We ran r2SCAN meta-GGA on CsBiS2 (R3m) and found that its unit-cell edge length a is 4.174 angstrom, its c is 24.49 angstrom, its density is 5.474 g/cc and its mean distance to the closest neighbouring atom is 3.016 angstrom.